Simulation summary

ordered Sn0.5Ge0.5O2 in #150 (under 0.5 GPa pressure) was studied in r²SCAN, where its volume change equals -1.469 %.
Within r²SCAN, NiCuAl2 in P4/mmm is found to have a formation enthalpy of -0.48 eV atom⁻¹.